SOGGA gives the Au₂ZnAl₂ (010) surface (space group Pmmn, No. 59) (6.5 Å slab) (remark: doubtful: it includes the strain energy of another functional's geometry) a surface energy of 1.23 J/m².
DFT-LDA gives a 2D sheet of Sb₆S₄Te₅ (remark: doubtful) an electron affinity of 4.55 eV.
HSEsol predicts that the (100) surface of LiSrBi (space group Pnma) (8.1 Å film) (remark: doubtful: the cells may differ in a second way, such as a distortion that only some of them made, so their differences needn't come from the stated change) has a theoretical band gap of 0.87 eV.
GGA-PBEsol gives Mg₂Zn₄Se₂S₃Te (space group Cm, No. 8) an energy of formation of -0.84 eV per atom.
PET-OMat-S (machine-learned potential) predicts that Hf₂Pt₂InSb (space group I4̄2d, No. 122) has a bulk modulus of 129 GPa.
GGA-PBEsol predicts that the NbW₂ (101̄0) surface (space group P3̄m1, No. 164) (15.6 Å slab) has a surface energy of 3.65 J/m².
r2SCAN+SOC gives indium-site tin (SnIn) (next to 4 As) in In₄AlN₂As₃ (space group Cm, No. 8) (substituted fraction x = 1/12) a density of states within about 0.4 eV of the Fermi level of 0.095 states/eV per atom.
PET-OMat-S (machine-learned potential) gives AgSn2As3 (space group Cc) a lowest optical phonon at the zone centre (negative if imaginary) of 25.20 cm⁻¹.
TPSS gives the low-cristobalite beryllium fluoride (001) surface (6.6 Å slab) an ionization potential of 9.46 eV.
HSE12 predicts that the CsKZn₂As₂ (112̄0) surface (space group P3̄m1, No. 164) (6.3 Å slab) has an electron affinity of 2.38 eV.
GGA-PBEsol gives the Ti₂SnN (112̄0) surface (space group R3m, No. 160) (4.6 Å slab) a work function of 3.43 eV.
r²SCAN predicts that PuOI (space group P4/nmm, No. 129) has a largest spin moment on one atom of 4.378 μB.
DFT-LDA gives zinc-site manganese (MnZn) in Cd₂HgZnTe₄ (space group P4̄2m, No. 111) (substituted fraction x = 1/4) a net spin moment of the cell of 5 μB and a largest spin moment on one atom of 4.349 μB.
HSE gives neutral gallium on the boron site (GaB) in Ga₂BN₃ (space group Imm2, No. 44) (30-atom supercell, referenced to the pure elements) (remark: doubtful: it includes the strain energy of another functional's geometry) a defect formation energy of 0.82 eV.
HSE gives Na₃Sr₃AsSb₂ (space group P6̄2m, No. 189) a theoretical band gap of 1.63 eV.
SCAN+rVV10 predicts that neutral niobium on the indium site (Nb_In) in NbV₄In (space group F4̄3m, No. 216) (24-atom supercell) has a density of states within about 0.4 eV of the Fermi level of 1.113 states/eV per atom.
HSE predicts that the (11-20) surface of Pt2AgCu4 (space group R3m) (5.4 Å film) has a density of states within about 0.2 eV of the Fermi level of 0.257 states/eV per atom.
r²SCAN predicts that aluminum-site tin (SnAl) in TiMnFeAl (space group F4̄3m, No. 216) (substituted fraction x = 1/8) (remark: doubtful) has a density of states within about 0.4 eV of the Fermi level of 0.557 states/eV per atom, a spin polarisation near the Fermi level of -11.43 %, a net spin moment of the cell of 33.58 μB and a largest spin moment on one atom of 3.398 μB.
Stillinger-Weber (force field) predicts that Cd₈Te₃Se₄S (space group Cm, No. 8) has a bulk modulus of 50 GPa.
vdW-DF-cx gives TaPt₂ (space group Immm, No. 71) a density of states within about 0.2 eV of the Fermi level of 0.521 states/eV per atom and a mean Fermi velocity of 6.119 10⁵ m/s.
r²SCAN predicts that As substituting for Ge in Fe4IrCoGe2 (space group P-4m2) (1 in 8) has a lattice constant a of 4.074 Å, a lattice constant c of 5.893 Å, a mean distance from the doped site to its 14 nearest neighbours of 2.682 Å and a change in volume per atom of 0.042 %.
GGA-PBEsol gives Cl substituting for O (site 6 of 8) in Hf2WTiO8 (space group Pm) (1 in 16) (remark: doubtful) a substitution energy of 3.44 eV.
r²SCAN gives the Y₂Ge₅ (100) surface (space group Pmmn, No. 59) (7.8 Å slab) a work function of 3.65 eV.
GGA-PBEsol predicts that tungsten-site tantalum (TaW) in Nb₅WC₃ (space group P3m1, No. 156) (substituted fraction x = 1/4) has a density of states within about 0.4 eV of the Fermi level of 0.454 states/eV per atom.
r2SCAN+rVV10 gives the K₄MgCdSn₂ (112̄0) surface (space group P6̄m2, No. 187) (13.0 Å slab) (remark: doubtful: it includes the strain energy of another functional's geometry) a surface energy of 0.44 J/m².
HSE predicts that palladium(II) oxychloride (space group I4₁/amd, No. 141) has a theoretical widest gap near the Fermi level of 2.494 eV and a theoretical gap between filled and empty levels of 2.494 eV.
r2SCAN+D3(BJ) gives the Mg₂La₃In₄ (010) surface (space group C2/m, No. 12) (7.4 Å slab) a work function of 3.60 eV.
HSE predicts that chromium tetraboride (space group Immm, No. 71) has a density of states within about 0.4 eV of the Fermi level of 0.087 states/eV per atom.
r²SCAN predicts that neutral tantalum on the zirconium site (TaZr) in Hf₃Zr₃TaN₈ (space group R3̄m, No. 166) (30-atom supercell) has a density of states within about 0.4 eV of the Fermi level of 0.298 states/eV per atom.
GGA-PBEsol gives the titanium monosilicide (010) surface (space group Cmmm, No. 65) (8.3 Å slab) a density of states within about 0.2 eV of the Fermi level of 0.858 states/eV per atom.
HSE gives CdZnS2 (space group Cm) a shortest distance between two atoms of 2.344 Å.
r²SCAN gives Hf substituting for V in D022 VPt3 (space group I4/mmm) (1 in 9) a density of states within about 0.4 eV of the Fermi level of 0.843 states/eV per atom, a spin polarisation near the Fermi level of 36.02 %, a net spin moment of the cell of 8.53 μB and a largest spin moment on one atom of 1.351 μB.